{"compound": "In4AsP3", "space_group": "P-43m", "method": "DFT-LDA", "remark": "doubtful: it includes the strain energy of another functional's geometry", "formation energy referenced to the F-43m phases of InP and InAs [meV atom⁻¹]": 4.317}